Calculated properties

La on Ti's site in a stack of orthorhombic Hf0.5Zr0.5O2 between TiN(111) electrodes with 5.6 more O per nm², in the electrode's outer plane at interface 1, at a site bonded to 3 N + 3 O, 6.3×10¹³ per cm²; DFT-r2SCAN (remark: one site in one model); length of the La atom's shortest bond, to O: 2.37 Å; Bader charge of the La atom: 1.43 e
o-HfO2 in Pca21, complex of an interstitial hydrogen atom and a substitutional aluminum impurity at the hafnium site, most favourable atomic arrangement for each defect charge; DFT-HSE06 (remark: not checked against measurements); relaxation volume (charge -2, Fermi level at the valence band top): 1.8 Å³; relaxation volume (charge -2, Fermi level at the conduction band bottom): -1.0 Å³; slope of the formation energy with tensile biaxial strain in the (001) plane (charge -2, Fermi level at the valence band top): 27 meV/%; slope of the formation energy with tensile strain under uniaxial stress along [100] (charge -2, Fermi level at the valence band top): -1 meV/%
(22-47)[1-100] symmetric tilt grain boundary in hcp Ru; DFT-PBEsol (remark: the same calculation in r2SCAN missed its lab check); grain boundary energy: 2.267 J/m²
migration of CH3CH(CH2)CH3 from adsorbed Al(CH3CH(CH2)CH3)(acac) onto the Al/Co-terminated CoAl(110) surface to leave adsorbed Al(acac), acac: acetylacetonate; RPBE//rev-vdW-DF2 (remark: the program warned about an electronic state; an earlier saddle may be higher); activation barrier from the adsorbed reactant: 0.07 eV
amorphous SiO2 with 4.1 OH per nm², reaction [C6H4N3]* + HfCl4 → Cl* + [C6H4N3]HfCl3 at a full inhibitor layer of benzotriazole (bound by benzotriazole + OH* → C6H4N3* + H2O; 2.1 per nm²), 1.45 nm² cell; optB88-vdW//r²SCAN+rVV10 (remark: not checked against measurements; one patch of a glass that a learned potential made; the slab has a lower form); reaction energy (from the separated reactants to the adsorbed products): -0.18 eV; reaction energy (from the separated reactants to the separated products): 0.76 eV
Pb-atom interstitial in amorphous SiCN:H film material with hydrogen concentration of 39 at.%, in charge state +2, EF = (E_VBM + E_CBM)/2, averaged over the most favourable site per cell; DD-PBE0 on r²SCAN geometries (remark: not checked against measurements; the glass is a bond-switching model; the glass settled further in some cells); solution energy (against a free Pb atom): 0.42 eV
wurtzite AlN with Si on 18.8% of the cation sites and compensating vacancies on 6.25% of the cation sites, stress-free, one quasi-random Al36Si9N48 cell, uniform polarization reversal through the layered hexagonal structure; r²SCAN+rVV10; mean travel of the anions relative to the cations: 1.173 Å; effective charge of an anion over its travel: -2.99 e
HfO2 on GaAs(110), As atom (bonded to 4 Ga at 2.44 to 2.63 Å; 2.8 Å into the GaAs from the interface) in a stack; DFT-HSE06 (remark: one small model of the interface); intrinsic-atomic-orbital (IAO) charge of As (ground state): -0.12 e
Si dangling bond (backed by three Si) near the interface of HfO2/SiO2 on Si(001) (model 2), 0.6 Å into the Si from interface 1, the upper (001) face of Si against SiO2, total charge 0, reaction: Si• + H2 → Si-H + H; RPBE (remark: one path at one site in one model; the same calculation in HSE06 missed its lab check); energy of the initial state relative to the neutral dangling bond alone and H2 in the gas: 0.10 eV; energy of the transition state relative to the neutral dangling bond alone and H2 in the gas: 1.37 eV; reaction energy from separated reactants to separated products: 1.26 eV
a-InGaZnO4 cooled at a rate of 3 × 10¹² K/s, In atom (bonded to 6 O; 2.81 Å from the defect) at interstitial H (charge -1; as a hydroxyl; nearest metals Ga at 2.4 Å, In at 2.5 Å, In at 2.8 Å, In at 3.2 Å and Zn at 3.3 Å); HSE06 on r²SCAN geometries (remark: such values missed their lab check, which had only other elements; a learned potential made the glass; it may ionize in a larger cell; metals trap two of the electrons, and in HSE06 such forms are almost never as stable as charge +1; includes a lasting rearrangement of the glass); quadrupole coupling C_Q of ¹¹⁵In: 184 MHz
single adatom of Fe on a one-layer-thick MoS2 sheet; r²SCAN+rVV10; distance to the nearest S atom (at its lowest site): 2.14 Å; height above the clean surface's outermost atom (at its lowest site): 1.00 Å; Bader charge (at its lowest site): 0.72 e; magnitude of its Hirshfeld spin moment (at its lowest site): 2.39 μB
individual tantalum atom on otherwise adsorbate-free W2N(001) with a tetragonal β-Mo2N-type lattice; RPBE (remark: the same calculation in r2SCAN+rVV10 missed its lab check on metal adatoms; the adatom is metastable, as it's lower once it enters or rearranges the surface; the surface is metastable, as it has a lower form); adsorption energy from the free atom (negative if bound): -5.786 eV
hydroxyl-terminated α-Al2O3(0001) at a bridging OH coverage of 15.3 nm⁻², C atom (in C4H10Al; bonded to 3 H and C; one of 2 alike) of the adsorbed product of the step O-H* + AlEt3 → O-AlEt2* + C2H6, adsorbed at an areal density of 0.73/nm²; HSE06 ΔSCF on r²SCAN+rVV10 geometries (remark: its lab check passed, but had no case like this; the product may have lower forms); core-level C 1s binding energy (from the vacuum level of the adsorbate-free surface, calibrated to one measured line): 288.78 eV
otherwise H-covered Si(110), reaction SiH3CH3(g) → SiH2CH3* + H* (dissociative adsorption) at two bonded surface atoms (bare Ge and bare Ge), 1.25 nm² cell; transition-state theory on RPBE//r²SCAN+rVV10 (remark: r2SCAN+rVV10 missed its lab check on barriers); log10 of the rate of crossing the barrier in s⁻¹ (from the gas at 1 Torr, per free site, 400 °C): -6.0; log10 of the rate of crossing the barrier in s⁻¹ (from the gas at 1 Torr, per free site, 600 °C): -4.1; log10 of the rate of crossing the barrier in s⁻¹ (from the gas at 1 Torr, per free site, 800 °C): -3.0; log10 of the rate of crossing the barrier in s⁻¹ (from the gas at 1 Torr, per free site, 1000 °C): -2.1
monoclinic CuAl(310) in C2/m, outer planes as cut: Al/Cu/Al/Cu at depths of 0.0/0.3/0.7/0.9 Å, axes: 12.1 × 4.1 × 6.9 Å; r²SCAN+rVV10//rev-vdW-DF2 (remark: not checked against measurements); work function: 4.6 eV
aqueous-phase Si–N bond cleavage by H2O in the silicon nitride model cluster Si(OH)3-N(SiH3)2, neat H₂O, associative path, 3 added explicit H₂O; DLPNO-CCSD(T)/CBS//B3LYP-D4 plus ωB97M-V/SMD solvation (remark: this method missed its lab check); Gibbs energy of the reactant complex relative to the separated reactants (25 °C): 14.1 kJ/mol; Gibbs energy of the first intermediate relative to the separated reactants (adduct, 25 °C): 107.1 kJ/mol; Gibbs energy of the second transition state relative to the separated reactants (H transfer, 25 °C): 115.0 kJ/mol; Gibbs energy of the second intermediate relative to the separated reactants (adduct, 25 °C): 55.1 kJ/mol; Gibbs energy of the third transition state relative to the separated reactants (Si-N breaks, 25 °C): 56.3 kJ/mol; Gibbs energy of the product complex relative to the separated reactants (25 °C): -9.1 kJ/mol
N-incorporated SiO2 on the polar surfaces of 4H-SiC, C atom (bonded to 4 Si at 1.85 to 1.97 Å; 3.7 Å from the defect's centre; 3.9 Å into the 4H-SiC from the interface at the Si face (0001) of 4H-SiC) at interstitial H (charge -1; 2.5 Å into the 4H-SiC from the interface at the Si face (0001) of 4H-SiC) in a stack; HSE06 ΔSCF (remark: atoms' shifts narrowly missed their lab check; one small model of the interface); core-level C 1s binding-energy shift (relative to the same atom without the defect): -0.61 eV
β-Si3N4(0001) with 6.0 Si-H and 6.0 NH per nm², reaction BuSH → SBu* + H* (by S-H scission, opening one of the surface's Si-N bonds; BuSH = butanethiol), 1.50 nm² cell, gas at 10 Pa; transition-state theory on ωB97M-V//r²SCAN+rVV10 (remark: r2SCAN+rVV10 missed its lab check on sticking probabilities; a lower path may exist; with estimated vibrations); log10 of the rate constant of the reaction from the adsorbed state in s⁻¹ (250 °C): -8.5
Na + Mg system (two neutral atoms in free space), most stable electronic state found within the spin-unrestricted approach; scalar-relativistic LDA (remark: unlike r2SCAN's); net number of unpaired spins (0.1 Å apart): 1
aqueous germanium–hydrogen bond oxidation in the GeH(SiH3)F–H cluster model of SiGe with HO2⁻ as the oxidizing agent, stepwise oxidation mechanism, 3 additional explicit waters, etchant concentration 1 mol/L; ωB97M-V/SMD//B3LYP-D4 (remark: this method missed its lab check; probably too high, as this functional overestimates saddles with a long O-O bond); Gibbs energy of the second transition state relative to the separated reactants (H-O forms, Ge-H breaks, O-O breaks and H transfer, 25 °C): 103.4 kJ/mol
isolated neutral As–As diatomic system, lowest electronic state found, relative to the separated-atom limit; scalar-relativistic Hartree-Fock (remark: not checked against measurements); interaction energy (1.2 Å apart): 49.73 eV; interaction energy (1.3 Å apart): 31.95 eV; interaction energy (1.4 Å apart): 19.97 eV; interaction energy (1.5 Å apart): 11.90 eV; interaction energy (1.6 Å apart): 6.579 eV; interaction energy (1.8 Å apart): 1.134 eV
the reaction Ni(CH2CCH2)* → Ni* + CH2CCH2* on Ni-terminated δ-Ni2Si(100) (axes b < a < c); rev-vdW-DF2 (remark: this method puts whole depositions too far uphill); reaction energy (each species adsorbed separately): 0.11 eV
CHC(O)CC(C)O + O → CC(O)CC(C)O + OH reaction with all species adsorbed on Mo(321); rev-vdW-DF2; C-H distance in the transition state (breaking bond): 1.51 Å; H-O distance in the transition state (forming bond): 1.19 Å; magnitude of the transition state's imaginary frequency (rigid slab): 1443 cm-1; net Bader charge on the adsorbate in the transition state: -4.05 e; zero-point correction to the forward barrier: -0.14 eV
Ga2O3 in C2/m, slip by [010] on (100), between atomic planes 1.82 Å apart, axes b < c < a; LDA on r²SCAN geometries (remark: not checked against measurements); unstable stacking fault energy (relaxed only along the normal): 1545 mJ/m²
Si3Ge (P-4m2) with P on 12.5% of the Ge sites (1.5×10²¹ cm⁻³), ordered alloy, periodic array of neutral dopants, at the undoped r2SCAN lattice, no spin-orbit coupling; TASK on r²SCAN geometries (remark: the same calculation in HSE06 missed its lab check); optical effective mass along c (undoped host with as many electrons in rigid bands): 0.487 m_e; optical effective mass perpendicular to c (undoped host with as many electrons in rigid bands): 0.438 m_e
dissociative electron attachment to gas-phase HfCl(OH) producing HfCl⁻ and OH; CCSD(T)//ωB97X-D3(BJ) (remark: not checked against measurements; the spin-orbit correction may lower a closed shell slightly too much); thermochemical threshold energy at 0 K: 5.44 eV
attack of HF2⁻, accompanied by NH4⁺, that cleaves the Si–O bond of Si(OSiH3)F2-OSiH3 (a molecular model of SiO2) in water, microsolvated by 3 additional H2O, c(preassociated etchant) = 1 mol/L, competing associative path, not the lowest path found; LC-ωPBE-D3(BJ)/SMD//B3LYP-D4 (remark: this method missed its lab check); Gibbs energy barrier at 25 °C (largest rise from the reactants or any minimum reached first): 38.4 kJ/mol
borosilicate glass with four B to 15 Si (modelled as Si30B8O72), reaction B-O + H2O → B-OH + H-O of one molecule with one B-O bond, at one 1.37 Å bond picked as typical, with the attacked B bonded to 3 O, and the leaving O to 1 B and 1 Si at an angle of 130° to the bond; rev-vdW-DF2 on r²SCAN+rVV10 geometries (remark: barely checked against measurements; the glass is a bond-switching model; probably about 0.2 eV too low, to judge by coupled cluster on molecules); transition-state energy (relative to the free gas and the empty glass): 0.88 eV
amorphous In-Zn oxide (In:Zn = 1:3), In atom (neighbours O at 2.07, 2.11, 2.12, 2.17 and 2.17 Å; nearest metal Zn at 2.95 Å; 3.2 Å from the defect) at interstitial H (charge 0; as H on metal; nearest metals Zn at 1.9 Å, Zn at 2.2 Å, Zn at 2.7 Å, Zn at 2.7 Å and Zn at 2.9 Å); LAK on r²SCAN geometries (remark: a learned potential made the glass; this form is never the stable one in HSE06); net s spin on the atom (in its PAW sphere): -0.001 electrons; net p spin on the atom (in its PAW sphere): -0.001 electrons; net d spin on the atom (in its PAW sphere): 0.000 electrons
gas-phase dissociative electron attachment e⁻ + GaMe2Br → GaMe2⁻ + Br; CCSD(T)//ωB97X-D3(BJ) (remark: not checked against measurements); thermochemical threshold energy at 0 K: 3.09 eV
hydrogenated amorphous silicon carbide (SiC:H) with 42% H (modelled as Si40C44H60), reaction Si-Si + H2 → Si-H + H-Si of one molecule with one Si-Si bond, at one 2.41 Å bond picked as typical, with the attacked Si bonded to 3 C and 1 Si, and the leaving Si to 3 C and 1 Si at angles of 100°, 104° and 118° to the bond; transition-state theory on r²SCAN+rVV10 (remark: not checked against measurements; the glass is a bond-switching model; other bonds change too; the highest of 4 saddles; the molecule is no longer intact at the start; the search may have missed a lower form; no tunnelling or back reaction); log10 of the prefactor in s⁻¹ (including the zero-point term, 25 °C): 14.8; log10 of the rate constant in s⁻¹ (once the molecule is beside the bond, 400 °C): -2.1; log10 of the prefactor in s⁻¹ (including the zero-point term, 400 °C): 14.1; log10 of the rate constant in s⁻¹ (once the molecule is beside the bond, 900 °C): 4.6; log10 of the prefactor in s⁻¹ (including the zero-point term, 900 °C): 13.9
gas-phase dissociation AuCl(PMe3) → Au(PMe3) + Cl; ωB97M-V//ωB97X-D3(BJ) (remark: not checked against measurements); bond dissociation energy at 0 K: 4.72 eV